Relaxed structures from a DFT study of B on Si's site at the Si core of the 30° Shockley partial in SiC (F-43m)

They can include metastable forms and reference structures, such as a clean host or a free molecule. Learned potentials proposed many of the starting structures, and made any amorphous part.

The defect in the perfect supercell (BC288Si287, net moment 1 μB), relaxed in r2SCAN:
576
Lattice="16.0065 -15.0911 0 16.0065 15.0911 0 0 0 12.3218" pbc="T T T"
C 16.007 -13.205 0
Si 17.785 -12.575 0
C 12.45 -10.691 0
C 17.787 -10.689 0
Si 14.229 -10.062 0
Si 19.567 -10.059 -0.001
C 8.893 -8.176 0
C 14.23 -8.175 0
C 19.569 -8.173 0
Si 10.672 -7.547 0
Si 16.01 -7.546 0
C 10.672 -5.66 0
C 16.01 -5.659 0
Si 7.113 -5.031 0
Si 12.451 -5.03 0
Si 17.791 -5.031 0
C 7.113 -3.144 0
C 12.45 -3.143 0
C 17.788 -3.144 0.001
C 23.125 -3.147 0.002
C 28.454 -3.144 -0.001
Si 3.554 -2.515 -0.001
Si 8.892 -2.515 0
Si 14.229 -2.514 0
Si 19.568 -2.517 0
C 3.556 -0.629 -0.001
C 8.892 -0.629 0
C 14.228 -0.628 0
C 19.565 -0.63 0.001
C 30.233 -0.63 -0.001
Si -0.003 -0.001 -0.001
Si 5.334 0.001 0
Si 10.67 0.002 0
Si 16.007 0.001 0
Si 21.346 -0.004 0
C 5.335 1.887 0
C 10.67 1.888 -0.001
C 16.006 1.887 0
C 21.343 1.884 0.001
C 26.678 1.881 0
Si 7.113 2.518 -0.001
Si 12.447 2.52 -0.001
Si 17.785 2.515 0
Si 23.123 2.51 -0.001
Si 28.456 2.511 -0.001
C 7.114 4.403 0
C 17.784 4.402 0
C 23.122 4.398 0
Si 19.563 5.03 0
Si 24.9 5.028 0
C 8.892 6.918 0
C 19.562 6.916 0
Si 21.341 7.544 -0.001
C 21.34 9.431 -0.001
C 17.782 11.947 -0.001
Si 15.118 -12.576 1.54
C 15.119 -10.689 1.54
C 20.453 -10.69 1.54
Si 11.562 -10.063 1.54
Si 16.898 -10.06 1.54
C 11.561 -8.175 1.54
C 16.899 -8.174 1.54
C 22.233 -8.175 1.541
Si 8.003 -7.547 1.54
Si 13.341 -7.546 1.54
Si 18.68 -7.545 1.539
C 8.003 -5.66 1.54
C 13.341 -5.659 1.54
C 18.683 -5.659 1.539
C 24.012 -5.66 1.542
Si 9.782 -5.031 1.54
Si 15.12 -5.03 1.54
Si 20.468 -5.032 1.534
Si 25.79 -5.032 1.495
C 4.444 -3.145 1.54
C 9.781 -3.144 1.54
C 15.119 -3.143 1.541
C 20.458 -3.146 1.541
C 25.79 -3.146 1.542
Si 6.223 -2.516 1.54
Si 11.56 -2.515 1.54
Si 16.898 -2.515 1.541
Si 22.24 -2.521 1.536
Si 27.564 -2.519 1.536
C 0.888 -0.629 1.539
C 6.224 -0.629 1.54
C 11.56 -0.628 1.54
C 16.897 -0.629 1.541
C 22.235 -0.633 1.541
C 27.568 -0.63 1.54
Si 2.666 0 1.54
Si 8.002 0.001 1.54
Si 13.338 0.002 1.54
Si 18.676 -0.001 1.541
Si 24.016 -0.014 1.534
Si 29.344 -0.002 1.539
C 2.667 1.886 1.54
C 8.002 1.887 1.54
C 13.337 1.889 1.54
C 18.675 1.886 1.541
C 24.013 1.878 1.538
C 29.346 1.886 1.54
Si 4.446 2.515 1.54
Si 9.78 2.519 1.539
Si 15.116 2.517 1.54
Si 20.454 2.513 1.54
Si 25.79 2.51 1.539
C 9.779 4.404 1.539
C 15.115 4.403 1.539
C 20.453 4.4 1.54
C 25.789 4.399 1.54
Si 6.226 5.032 1.539
Si 11.553 5.043 1.532
Si 16.893 5.032 1.539
Si 22.232 5.028 1.54
C 11.55 6.932 1.529
C 16.893 6.918 1.539
C 22.231 6.915 1.54
Si 8.005 7.549 1.536
Si 18.671 7.546 1.539
Si 13.328 7.553 1.532
C 13.321 9.436 1.529
C 18.671 9.432 1.539
Si 15.102 10.063 1.532
Si 20.45 10.06 1.54
C 15.113 11.948 1.538
Si 16.892 12.576 1.538
C 16.007 -13.205 3.08
Si 17.785 -12.576 3.08
C 12.451 -10.69 3.08
C 17.786 -10.69 3.08
Si 14.23 -10.061 3.08
Si 19.565 -10.061 3.08
C 8.893 -8.176 3.08
C 14.23 -8.174 3.08
C 19.565 -8.175 3.081
Si 10.672 -7.546 3.08
Si 16.01 -7.546 3.08
Si 21.345 -7.546 3.08
C 10.672 -5.659 3.08
C 16.011 -5.659 3.08
C 21.346 -5.66 3.082
Si 7.113 -5.031 3.08
Si 12.451 -5.03 3.081
Si 17.792 -5.031 3.079
Si 23.127 -5.033 3.076
C 7.113 -3.145 3.08
C 12.45 -3.143 3.081
C 17.788 -3.145 3.081
C 23.124 -3.146 3.083
C 28.455 -3.143 3.08
Si 3.554 -2.515 3.08
Si 8.892 -2.515 3.08
Si 14.229 -2.514 3.081
Si 19.569 -2.518 3.08
Si 24.903 -2.521 3.076
C 3.556 -0.629 3.08
C 8.892 -0.629 3.08
C 14.228 -0.627 3.081
C 19.566 -0.631 3.082
C 24.902 -0.632 3.081
C 30.234 -0.628 3.08
Si -0.001 0 3.08
Si 5.334 0 3.08
Si 10.67 0.002 3.08
Si 16.007 0.001 3.081
Si 21.346 -0.004 3.08
Si 26.679 -0.003 3.079
C 5.335 1.886 3.08
C 10.669 1.888 3.08
C 16.006 1.888 3.081
C 21.344 1.884 3.081
C 26.679 1.885 3.08
Si 7.113 2.516 3.08
Si 12.446 2.521 3.078
Si 17.785 2.515 3.081
Si 23.124 2.509 3.079
Si 28.457 2.514 3.08
C 7.113 4.401 3.08
C 12.445 4.409 3.077
C 17.784 4.402 3.08
C 23.122 4.398 3.08
Si 8.891 5.033 3.079
Si 14.223 5.035 3.078
Si 19.563 5.03 3.08
Si 24.901 5.028 3.08
C 8.891 6.917 3.08
C 14.222 6.921 3.077
C 19.562 6.916 3.08
Si 16 7.548 3.077
Si 21.341 7.544 3.08
Si 10.667 7.552 3.073
C 10.666 9.435 3.07
C 15.998 9.434 3.077
C 21.34 9.431 3.08
Si 12.442 10.062 3.073
Si 17.778 10.061 3.078
C 17.782 11.947 3.079
Si 14.225 12.576 3.079
Si 15.118 -12.576 4.62
C 15.118 -10.689 4.621
C 20.453 -10.69 4.621
Si 11.562 -10.062 4.621
Si 16.897 -10.061 4.621
C 11.562 -8.174 4.621
C 16.898 -8.174 4.621
C 22.232 -8.175 4.621
Si 8.003 -7.547 4.62
Si 13.341 -7.546 4.621
Si 18.678 -7.546 4.621
C 8.003 -5.66 4.62
C 13.341 -5.659 4.621
C 18.678 -5.66 4.622
C 24.011 -5.66 4.623
Si 9.782 -5.031 4.621
Si 15.122 -5.03 4.621
Si 20.459 -5.032 4.621
Si 25.789 -5.031 4.62
C 4.444 -3.145 4.62
C 9.781 -3.144 4.621
C 15.119 -3.143 4.621
C 20.457 -3.146 4.623
C 25.79 -3.145 4.623
Si 6.223 -2.516 4.62
Si 11.56 -2.514 4.621
Si 16.899 -2.516 4.621
Si 22.236 -2.519 4.621
Si 27.567 -2.516 4.62
C 0.888 -0.629 4.62
C 6.223 -0.629 4.62
C 11.559 -0.627 4.621
C 16.897 -0.629 4.621
C 22.235 -0.632 4.623
C 27.568 -0.629 4.621
Si 2.667 0 4.62
Si 8.002 0 4.62
Si 13.338 0.003 4.62
Si 18.677 -0.001 4.621
Si 24.014 -0.005 4.621
Si 29.346 0 4.62
C 2.667 1.886 4.62
C 8.002 1.886 4.62
C 13.336 1.891 4.62
C 18.675 1.885 4.621
C 24.012 1.883 4.622
C 29.346 1.887 4.621
Si 4.446 2.515 4.621
Si 9.78 2.517 4.62
Si 15.115 2.518 4.62
Si 20.454 2.513 4.621
Si 25.791 2.513 4.621
C 9.78 4.402 4.62
C 15.114 4.405 4.62
C 20.453 4.4 4.621
C 25.79 4.4 4.621
Si 6.225 5.03 4.621
Si 11.556 5.036 4.619
Si 16.893 5.032 4.62
Si 22.232 5.027 4.62
C 11.555 6.921 4.62
C 16.891 6.918 4.62
C 22.231 6.914 4.62
Si 8.004 7.545 4.62
Si 13.332 7.55 4.619
Si 18.67 7.546 4.62
C 13.332 9.435 4.62
C 18.668 9.432 4.62
Si 15.11 10.062 4.619
Si 20.449 10.06 4.62
C 15.115 11.948 4.62
Si 16.893 12.576 4.62
C 16.007 -13.205 6.161
Si 17.785 -12.576 6.161
C 12.451 -10.69 6.161
C 17.786 -10.69 6.161
Si 14.23 -10.061 6.161
Si 19.565 -10.061 6.161
C 8.893 -8.176 6.161
C 14.23 -8.174 6.161
C 19.565 -8.175 6.161
Si 10.672 -7.546 6.161
Si 16.01 -7.545 6.162
Si 21.345 -7.547 6.162
C 10.672 -5.659 6.161
C 16.011 -5.659 6.162
C 21.347 -5.661 6.164
Si 7.113 -5.031 6.16
Si 12.451 -5.03 6.161
Si 17.792 -5.031 6.163
Si 23.128 -5.033 6.165
C 7.113 -3.145 6.161
C 12.45 -3.143 6.161
C 17.789 -3.145 6.163
C 23.125 -3.147 6.165
C 28.455 -3.143 6.161
Si 3.554 -2.516 6.161
Si 8.892 -2.515 6.161
Si 14.229 -2.514 6.161
Si 19.569 -2.517 6.163
Si 24.904 -2.521 6.165
C 3.556 -0.629 6.161
C 8.892 -0.629 6.161
C 14.228 -0.627 6.161
C 19.566 -0.631 6.163
C 24.902 -0.633 6.163
C 30.234 -0.628 6.161
Si -0.001 0 6.161
Si 5.334 0 6.161
Si 10.67 0.002 6.161
Si 16.007 0.001 6.161
Si 21.346 -0.004 6.163
Si 26.68 -0.002 6.162
C 5.335 1.886 6.161
C 10.669 1.888 6.161
C 16.006 1.888 6.161
C 21.344 1.883 6.162
C 26.679 1.885 6.161
Si 7.113 2.516 6.161
Si 12.446 2.521 6.161
Si 17.785 2.515 6.161
Si 23.124 2.509 6.163
Si 28.457 2.514 6.161
C 7.113 4.401 6.161
C 12.445 4.409 6.163
C 17.784 4.402 6.16
C 23.122 4.398 6.162
Si 8.891 5.033 6.161
Si 14.223 5.035 6.161
Si 19.563 5.03 6.16
Si 24.901 5.028 6.161
C 8.891 6.917 6.161
C 14.222 6.921 6.162
C 19.562 6.916 6.16
Si 16 7.548 6.16
Si 21.341 7.544 6.16
Si 10.668 7.552 6.165
C 10.667 9.435 6.175
C 15.998 9.434 6.163
C 21.34 9.431 6.16
Si 12.442 10.062 6.165
Si 17.778 10.061 6.161
C 17.782 11.947 6.161
Si 14.225 12.576 6.161
Si 15.118 -12.576 7.701
C 15.119 -10.689 7.701
C 20.453 -10.69 7.701
Si 11.562 -10.062 7.702
Si 16.898 -10.06 7.702
C 11.561 -8.175 7.701
C 16.899 -8.174 7.702
C 22.233 -8.175 7.702
Si 8.003 -7.547 7.701
Si 13.341 -7.546 7.702
Si 18.68 -7.545 7.703
C 8.003 -5.66 7.701
C 13.341 -5.659 7.701
C 18.683 -5.659 7.705
C 24.014 -5.661 7.705
Si 9.782 -5.031 7.701
Si 15.12 -5.03 7.702
Si 20.468 -5.032 7.708
Si 25.793 -5.033 7.742
C 4.444 -3.145 7.701
C 9.781 -3.144 7.701
C 15.119 -3.143 7.702
C 20.459 -3.146 7.705
C 25.791 -3.147 7.705
Si 6.223 -2.515 7.701
Si 11.56 -2.515 7.701
Si 16.898 -2.515 7.702
Si 22.24 -2.521 7.707
Si 27.566 -2.518 7.704
C 0.888 -0.629 7.701
C 6.224 -0.629 7.701
C 11.56 -0.628 7.701
C 16.897 -0.629 7.702
C 22.235 -0.633 7.705
C 27.568 -0.63 7.701
Si 2.666 0 7.701
Si 8.002 0.001 7.701
Si 13.338 0.002 7.701
Si 18.676 -0.001 7.702
Si 24.016 -0.014 7.708
Si 29.345 -0.001 7.701
C 2.667 1.886 7.701
C 8.002 1.887 7.701
C 13.337 1.889 7.701
C 18.675 1.886 7.702
C 24.013 1.878 7.705
C 29.346 1.886 7.701
Si 4.446 2.515 7.701
Si 9.78 2.519 7.701
Si 15.116 2.518 7.7
Si 20.454 2.513 7.702
Si 25.79 2.51 7.703
C 9.78 4.404 7.702
C 15.115 4.403 7.701
C 20.453 4.4 7.701
C 25.789 4.399 7.702
Si 6.225 5.031 7.702
Si 11.554 5.044 7.706
Si 16.893 5.032 7.7
Si 22.232 5.028 7.701
C 11.55 6.933 7.712
C 16.893 6.918 7.7
C 22.231 6.915 7.701
Si 8.006 7.547 7.704
Si 18.671 7.546 7.7
Si 13.328 7.553 7.704
C 13.32 9.436 7.712
C 18.671 9.432 7.7
Si 15.102 10.062 7.705
Si 20.45 10.06 7.7
C 15.114 11.948 7.702
Si 16.892 12.576 7.701
C 16.007 -13.205 9.241
Si 17.785 -12.576 9.242
C 12.45 -10.691 9.242
C 17.787 -10.689 9.242
Si 14.229 -10.062 9.242
Si 19.567 -10.059 9.242
C 8.893 -8.176 9.241
C 14.23 -8.175 9.242
C 19.569 -8.174 9.243
Si 10.672 -7.547 9.241
Si 16.01 -7.546 9.242
Si 21.352 -7.542 9.245
C 10.671 -5.66 9.241
C 16.01 -5.659 9.242
Si 7.113 -5.031 9.241
Si 12.451 -5.03 9.242
Si 17.791 -5.031 9.243
C 7.113 -3.144 9.241
C 12.45 -3.144 9.242
C 17.788 -3.144 9.243
C 23.127 -3.149 9.247
C 28.454 -3.144 9.242
Si 3.554 -2.515 9.241
Si 8.892 -2.515 9.241
Si 14.229 -2.514 9.242
Si 19.568 -2.517 9.244
C 3.556 -0.629 9.241
C 8.892 -0.629 9.241
C 14.228 -0.628 9.242
C 19.565 -0.63 9.243
C 30.233 -0.63 9.241
Si -0.002 -0.001 9.241
Si 5.334 0.001 9.241
Si 10.67 0.002 9.241
Si 16.007 0.001 9.241
Si 21.346 -0.004 9.244
Si 26.678 -0.01 9.245
C 5.335 1.887 9.241
C 10.67 1.888 9.241
C 16.006 1.887 9.241
C 21.343 1.884 9.242
C 26.679 1.881 9.242
Si 7.113 2.518 9.242
Si 12.447 2.52 9.241
Si 17.785 2.515 9.241
Si 23.123 2.51 9.243
Si 28.456 2.512 9.242
C 7.114 4.403 9.242
C 12.447 4.405 9.242
C 17.784 4.402 9.241
C 23.122 4.398 9.242
Si 8.891 5.038 9.242
Si 14.224 5.035 9.241
Si 19.563 5.03 9.241
Si 24.9 5.027 9.242
C 8.892 6.918 9.243
C 14.224 6.919 9.241
C 19.562 6.916 9.241
Si 16.001 7.548 9.24
Si 21.341 7.544 9.241
C 16.001 9.433 9.241
C 21.34 9.431 9.241
Si 17.779 10.061 9.24
C 17.782 11.947 9.241
Si 14.22 12.574 9.242
C 21.363 -5.659 9.251
Si 23.164 -5.035 9.267
Si 24.918 -2.555 9.266
C 24.906 -0.649 9.25
Si 10.654 7.589 9.26
C 10.611 9.474 9.342
Si 12.402 10.062 9.26
Si 15.116 -12.579 10.781
C 15.118 -10.691 10.782
C 20.457 -10.686 10.782
Si 11.561 -10.063 10.782
Si 16.898 -10.061 10.782
C 11.561 -8.175 10.782
C 16.899 -8.174 10.782
C 22.246 -8.163 10.782
Si 8.003 -7.547 10.781
Si 13.341 -7.546 10.782
Si 18.68 -7.545 10.782
Si 24.033 -7.505 10.779
C 8.003 -5.66 10.781
C 13.34 -5.659 10.782
C 18.681 -5.659 10.783
C 24.127 -5.622 10.786
Si 9.782 -5.031 10.781
Si 15.12 -5.03 10.782
Si 20.466 -5.032 10.783
B 25.781 -5.025 10.758
C 25.792 -3.267 10.785
C 4.444 -3.145 10.781
C 9.781 -3.144 10.781
C 15.119 -3.144 10.782
C 20.457 -3.145 10.784
Si 27.536 -2.551 10.779
Si 6.223 -2.515 10.781
Si 11.56 -2.515 10.782
Si 16.898 -2.515 10.782
Si 22.24 -2.521 10.784
C 0.888 -0.629 10.781
C 6.224 -0.629 10.781
C 11.56 -0.628 10.782
C 16.897 -0.629 10.782
C 22.234 -0.632 10.783
C 27.56 -0.646 10.782
Si 2.667 0.001 10.781
Si 8.002 0.001 10.781
Si 13.338 0.002 10.781
Si 18.676 -0.001 10.782
Si 24.016 -0.012 10.783
Si 29.338 -0.01 10.781
C 2.669 1.887 10.781
C 8.002 1.887 10.781
C 13.337 1.889 10.781
C 18.675 1.886 10.782
C 24.012 1.88 10.782
C 29.343 1.881 10.781
Si 4.448 2.518 10.781
Si 9.78 2.519 10.781
Si 15.116 2.517 10.781
Si 20.454 2.513 10.782
Si 25.79 2.51 10.782
C 9.78 4.404 10.781
C 15.116 4.403 10.781
C 20.453 4.4 10.782
C 25.789 4.399 10.782
Si 6.231 5.041 10.781
Si 11.555 5.04 10.78
Si 16.894 5.032 10.781
Si 22.232 5.028 10.781
C 11.556 6.921 10.781
C 16.893 6.917 10.781
C 22.231 6.915 10.781
Si 18.671 7.546 10.781
Si 13.329 7.552 10.779
C 13.333 9.434 10.781
C 18.671 9.432 10.781
Si 15.106 10.062 10.779
Si 20.45 10.06 10.781
C 15.114 11.948 10.781
Si 16.892 12.576 10.781
C 10.616 9.47 12.236
Si 21.352 -7.541 12.319
C 21.363 -5.658 12.317
Si 23.165 -5.034 12.295
Si 24.917 -2.556 12.295
C 24.905 -0.649 12.316
Si 26.677 -0.011 12.318
C 12.447 4.406 12.32
Si 8.891 5.038 12.319
Si 14.224 5.035 12.32
C 14.224 6.919 12.32
Si 16.001 7.547 12.32
Si 10.654 7.589 12.297
C 16.001 9.433 12.32
Si 12.403 10.062 12.296
Si 17.78 10.061 12.32
Si 14.22 12.575 12.319
